{"formula": "TaCuAl", "sg": "No. 129", "xc": "HSE06 hybrid DFT", "average DOS within approximately ±0.2 eV of the Fermi level [states/eV per atom]": 0.431}
{"formula": "VMo7", "sg": "P4/mmm", "xc": "BLYP", "average DOS within approximately ±0.2 eV of the Fermi level [states/eV per atom]": 0.634}
{"formula": "YRh2PtB", "sg": "No. 123", "case": "constrained to the LaRh2PtB lattice", "xc": "HSE06 hybrid DFT", "average DOS within approximately ±0.2 eV of the Fermi level [states/eV per atom]": 0.042}
{"formula": "Al2CTe", "sg": "No. 115", "xc": "GGA-PBEsol", "average DOS within approximately ±0.2 eV of the Fermi level [states/eV per atom]": 0.197, "mean Fermi speed [10⁵ m/s]": 4.285, "G_H [GPa]": 41.36, "isotropic Young's modulus in the Voigt–Reuss–Hill (VRH) scheme [GPa]": 108.0, "c11 [GPa]": 154.8, "c12 [GPa]": 60.24}
{"formula": "YZn2Al", "sg": "No. 38", "xc": "HSE06 hybrid DFT", "average DOS within approximately ±0.2 eV of the Fermi level [states/eV per atom]": 0.251}
{"formula": "InSbTe3", "sg": "No. 160", "case": "+1.5% shear deformation between [1-100] and [0001]", "xc": "vdW-DF-cx", "average DOS within approximately ±0.2 eV of the Fermi level [states/eV per atom]": 0.095}
{"formula": "D022 zirconium trialuminide", "xc": "HISS", "average DOS within approximately ±0.2 eV of the Fermi level [states/eV per atom]": 0.260, "mean Fermi speed [10⁵ m/s]": 7.967}
{"formula": "InB3AsSb3", "sg": "No. 156", "xc": "r2SCAN meta-GGA", "average DOS within approximately ±0.2 eV of the Fermi level [states/eV per atom]": 0.250}